Computed values

| Compound | Symmetry | Theory | Density of states within about 0.2 eV of the Fermi energy [states/eV per atom] |
|---|---|---|---|
| Ge4 Ni2 Ru1 | No. 166 | LDA | 0.487 |